{"compound": "ScAl3N4(010) (Cm)/MoO2(101) (P4_2/mnm)", "method": "r²SCAN+rVV10", "remark": "this method missed its lab check", "clamped-ion relative permittivity of the film in the thickness direction": 4.80}
{"compound": "Pbam PbZrO3(001), distorted by relaxation, on Fm-3m Cu(100)", "method": "r²SCAN+rVV10", "remark": "this method missed its lab check", "clamped-ion relative permittivity of the film in the thickness direction": 5.73}
{"compound": "Y2SiO5(11-1) (C2/c)/Pt(111) (Fm-3m), which rearranged", "method": "r²SCAN+rVV10", "remark": "this method missed its lab check", "clamped-ion relative permittivity of the film in the thickness direction": 3.34}
{"compound": "Pnma LaLuO3(100) on monolayer WSe2", "method": "r²SCAN+rVV10", "remark": "this method missed its lab check", "clamped-ion relative permittivity of the film in the thickness direction": 4.44}
{"compound": "BN(0001) (P6_3/mmc)/Mo(111) (Im-3m)", "method": "r²SCAN+rVV10", "remark": "this method missed its lab check", "clamped-ion relative permittivity of the film in the thickness direction": 2.73}
{"compound": "P63mc BeO(10-10) on P42/mnm IrO2(101)", "method": "r²SCAN+rVV10", "remark": "this method missed its lab check", "clamped-ion relative permittivity of the film in the thickness direction": 2.95}
{"compound": "MgF2(100) (P4_2/mnm)/1L WS2", "method": "r²SCAN+rVV10", "remark": "this method missed its lab check", "clamped-ion relative permittivity of the film in the thickness direction": 1.96}
{"compound": "BaZrO3(100) (Pm-3m)/NbN(100) (Fm-3m)", "method": "r²SCAN+rVV10", "remark": "this method missed its lab check", "clamped-ion relative permittivity of the film in the thickness direction": 4.52}
{"compound": "BeO(10-10) (P6_3mc)/Pt(100) (Fm-3m)", "method": "r²SCAN+rVV10", "remark": "this method missed its lab check", "clamped-ion relative permittivity of the film in the thickness direction": 2.95}
{"compound": "LaOCl(001) (P4/nmm)/MoN(10-10) (P6_3mc)", "method": "r²SCAN+rVV10", "remark": "this method missed its lab check", "clamped-ion relative permittivity of the film in the thickness direction": 3.95}
{"compound": "Al2O3(100) (C2/m)/RuAl(110) (Pm-3m)", "method": "r²SCAN+rVV10", "remark": "this method missed its lab check", "clamped-ion relative permittivity of the film in the thickness direction": 3.02}
{"compound": "Si2N2O(100) (Cmc2_1)/TiAl(101) (P4/mmm)", "method": "r²SCAN+rVV10", "remark": "this method missed its lab check", "clamped-ion relative permittivity of the film in the thickness direction": 3.03}
{"compound": "Ca(OH)2(0001) (P-3m1)/1L MoTe2", "method": "r²SCAN+rVV10", "remark": "this method missed its lab check", "clamped-ion relative permittivity of the film in the thickness direction": 2.49}
{"compound": "HfO2(210) (Pca2_1)/WN(0001) (P-6m2)", "method": "r²SCAN+rVV10", "remark": "this method missed its lab check", "clamped-ion relative permittivity of the film in the thickness direction": 4.69}
{"compound": "I-42m Zr3GeO8(001) on Fm-3m TaN(100)", "method": "r²SCAN+rVV10", "remark": "this method missed its lab check", "clamped-ion relative permittivity of the film in the thickness direction": 4.56}
{"compound": "Pca21 HfO2(110) on Pm-3m NiAl(110)", "method": "r²SCAN+rVV10", "remark": "this method missed its lab check", "clamped-ion relative permittivity of the film in the thickness direction": 4.78}
{"compound": "C(110) (Fd-3m)/NiAl(110) (Pm-3m)", "method": "r²SCAN+rVV10", "remark": "this method missed its lab check", "clamped-ion relative permittivity of the film in the thickness direction": 5.88}
{"compound": "Nb2O5(100) (C2/c)/1L MoS2", "method": "r²SCAN+rVV10", "remark": "this method missed its lab check", "clamped-ion relative permittivity of the film in the thickness direction": 5.78}
{"compound": "HfO2(110) (Fm-3m) (distorted by relaxation)/Ag(110) (Fm-3m)", "method": "r²SCAN+rVV10", "remark": "this method missed its lab check", "clamped-ion relative permittivity of the film in the thickness direction": 4.68}
{"compound": "LaOF(001) (P4/nmm)/RuAl(100) (Pm-3m)", "method": "r²SCAN+rVV10", "remark": "carriers leaked into the film; this method missed its lab check", "clamped-ion relative permittivity of the film in the thickness direction": 3.15}
{"compound": "Pnma SrZrO3(010) on Fm-3m Ir(100)", "method": "r²SCAN+rVV10", "remark": "this method missed its lab check", "clamped-ion relative permittivity of the film in the thickness direction": 4.25}
{"compound": "Ca(OH)2(0001) (P-3m1)/1L WS2", "method": "r²SCAN+rVV10", "remark": "this method missed its lab check", "clamped-ion relative permittivity of the film in the thickness direction": 2.49}
{"compound": "epitaxial CaF2/Si(111)", "method": "r²SCAN+rVV10", "remark": "not checked against measurements", "clamped-ion relative permittivity of the film in the thickness direction": 2.21}
{"compound": "LaOCl(001) (P4/nmm)/WSi2(101) (I4/mmm)", "method": "r²SCAN+rVV10", "remark": "this method missed its lab check", "clamped-ion relative permittivity of the film in the thickness direction": 3.95}
{"compound": "CaZrO3(010) (Pnma)/Ag(100) (Fm-3m)", "method": "r²SCAN+rVV10", "remark": "this method missed its lab check", "clamped-ion relative permittivity of the film in the thickness direction": 4.23}